First-principles data

r²SCAN+rVV10 gives the (001) facet of MgV2O6 (C2/c) (t_film = 8.1 Å) an ionization energy of 8.57 eV.
r²SCAN-L predicts that the (010) facet of ordered Mg0.5Zn0.5S0.75Te0.25 (Cm) (t_film = 10.0 Å) has an ionization energy of 5.89 eV.
r2SCAN meta-GGA predicts that the (0001) facet of Cs2ThI6 (P-3m1) (t_film = 13.7 Å) has an ionization energy of 6.16 eV.
DFT-LDA gives the (010) facet of BaMgO2 (Pnma) (t_film = 8.7 Å) an ionization energy of 3.52 eV.
SCAN gives the (100) facet of Pb2SnSSe2 (Imm2) (t_film = 6.3 Å) an ionization energy of 4.72 eV.
SOGGA gives the (010) facet of ordered Cd0.4Hg0.4Zn0.2S (Cm) (t_film = 6.1 Å) an ionization energy of 5.68 eV.
r2SCAN meta-GGA predicts that the (010) facet of BaNiF4 (Cmc2_1) (t_film = 14.4 Å) has an ionization energy of 6.53 eV.
r2SCAN meta-GGA predicts that a slab cut parallel to the (0001) plane of YbAl2Ge2 (approximately 14 Å thick, with Ga on the outermost Al sites) (remark: 4f levels left out) has an ionization energy of 4.53 eV.
EV93 gives the (100) facet of Li2HgSiSe4 (I-42m) (t_film = 14.3 Å) an ionization energy of 4.70 eV.
WC gives the (100) facet of K2CaSn2S4 (C2/m) (t_film = 13.0 Å) an ionization energy of 3.91 eV.
r2SCAN meta-GGA predicts that the (11-20) facet of MgSnCoF6 (P312) (t_film = 8.0 Å) has an ionization energy of 5.66 eV.
HSE06@PBE gives a free-standing 2D crystal of AlSe (P6_3mc) (4-layer-thick film) an ionization energy of 5.77 eV.
DFT (PBEsol) gives the (11-20) surface of Na2ScO6I (R-3) (5.5 Å film) an ionization energy of 5.65 eV.
r2SCAN meta-GGA gives the (100) surface of HgGeSe (Pmn21) (9.7 Å film) an ionization energy of 5.20 eV.
vdW-DF gives the (11-20) facet of AlB3P2As2 (P3m1) (t_film = 6.7 Å) an ionization energy of 5.25 eV.
r2SCAN meta-GGA predicts that the (100) facet of ZnVO3 (Pnma) (t_film = 10.2 Å) has an ionization energy of 4.73 eV.
DFT (PBEsol) predicts that the (11-20) facet of delafossite ScAgO2 (R-3m) (t_film = 8.0 Å) has an ionization energy of 4.74 eV.
rev-vdW-DF2 predicts that a free-standing 2D crystal of ordered In0.5Ga0.5S0.75Se0.25 (Cm) (1-layer-thick film) (remark: doubtful) has an ionization energy of 6.47 eV.
r²SCAN+D4+SOC gives the (11-20) facet of BaSrNCl (R3m) (t_film = 11.8 Å) an ionization energy of 2.31 eV.
HSE06 hybrid DFT predicts that the (110) facet of VN (I4_1md) (t_film = 4.7 Å) has an ionization energy of 3.55 eV.
HSEsol gives the (110) facet of beta-SrHN (t_film = 10.4 Å) an ionization energy of 3.55 eV.
WC predicts that the (100) facet of ordered In0.5Al0.5Se (P-1) (t_film = 9.9 Å) has an ionization energy of 4.85 eV.
HSE06 hybrid DFT predicts that the (010) facet of Sr2SnO2S2 (C2/m) (t_film = 7.6 Å) has an ionization energy of 5.40 eV.
MGGAC predicts that the (101) facet of Al2TeSe4 (I4/m) (t_film = 9.7 Å) has an ionization energy of 6.36 eV.
As measured, Cu2O (Pn-3m) has an ionisation energy of 5.4 eV. r2SCAN meta-GGA gives the (311) surface of Cu2O (Pn-3m) (7.6 Å film) an ionization energy of 5.27 eV.
r2SCAN meta-GGA predicts that the (010) facet of CaAl2O4 (P2_1/m) (t_film = 3.8 Å) has an ionization energy of 5.56 eV.
DFT (PBEsol) predicts that the (001) facet of KHgS (C2/m) (t_film = 14.2 Å) has an ionization energy of 3.05 eV.
HSE06 hybrid DFT gives the (010) surface of CdHgSe2 (Cm) (4.3 Å film) an ionization energy of 6.03 eV.
LAK predicts that a free-standing 2D crystal of Te2As2Se has an ionization energy of 4.91 eV.
rVV10 gives a free-standing 2D crystal of ordered InSe0.75S0.25 (P2/m) (2-layer-thick film) an ionization energy of 5.82 eV.
HSE06 hybrid DFT predicts that a free-standing 2D crystal of SnAt2 has an ionization energy of 5.99 eV.
HSE06 hybrid DFT gives the (100) facet of Ag2AlBSe4 (I-4) (t_film = 8.6 Å) an ionization energy of 6.04 eV.